DFT results

r²SCAN run on CaPt2AlGe (P4/nmm) finished: unit cell dimension a = 4.176 Å, c-axis lattice parameter = 10.65 Å